{"compound": "phenol adsorbed on bare Ir(111)", "system": "coverage 0.98 per nm², intact", "method": "r²SCAN+rVV10", "shortest interfacial C-Ir bond, adsorbate C to substrate Ir [Å]": 2.17, "largest-magnitude change in C-C bond length on adsorption (signed) [Å]": 0.094, "largest change in O–H bond distance upon adsorption [Å]": 0.011}